| Formula | Space group | Case | Functional | Remark | Result |
|---|---|---|---|---|---|
| freestanding (110)-oriented monoclinic Hf$_{0.5}$Zr$_{0.5}$O$_2$ (P21/c) thin film with a thickness of 8 cation layers | - | Hf and Zr on alternating planes, each surface covered with 3 HF per 38 Å² cell | r2SCAN+rVV10 | not checked against measurements; sensitive to the arrangement of H; the k-mesh can miss a band edge | electron affinity (from the bulk band edge, face with the higher vacuum level) 3.75 eV; electron affinity (from the bulk band edge, face with the lower vacuum level) 3.63 eV |
| monoclinic hafnia | #14 | Ca–N defect pair ($\mathrm{Ca_{Hf}}$–$\mathrm{N_{O}}$), charge 0, spin 1/2, on the O site with 3 Hf at a mean 2.08 Å, about C1 symmetry, nucleus: Hf with 7 O at 2.07 to 2.24 Å and 1 N at 2.28 Å, 2.28 Å from the atom with the most spin | PBEsol on HSE06 geometries | the isotropic part lacks core polarization | isotropic ¹⁷⁷Hf hyperfine coupling a -8.40 MHz; axial ¹⁷⁷Hf hyperfine coupling b (A∥ = a + 2b) -0.38 MHz |
| B4 zinc(II) oxide | - | Ag–Al defect pair ($\mathrm{Ag_{Zn}}$–$\mathrm{Al_{Zn}}$), most stable configuration of each charge state | HSE | not checked against measurements | relaxation volume (charge 0) 3.9 Å³; slope of the formation energy with tensile biaxial strain in the (001) plane (charge 0) -45 meV/%; slope of the formation energy with tensile strain under uniaxial stress along [100] (charge 0, minimum over orientations) -24 meV/%; slope of the formation energy with tensile strain under uniaxial stress along [100] (charge 0, maximum over orientations) -6 meV/% |
| AlP | F-43m | in tension along [100], other stresses relaxed | r²SCAN | - | transverse strain (along [010], at 15% tensile strain) -3.7 %; transverse strain (along [010], at 17.5% tensile strain) -4.1 %; transverse strain (along [010], at 20% tensile strain) -4.4 %; transverse strain (along [010], at 22.5% tensile strain) -4.7 %; transverse strain (along [010], at 25% tensile strain) -4.8 %; transverse strain (along [010], at 27.5% tensile strain) -4.9 % |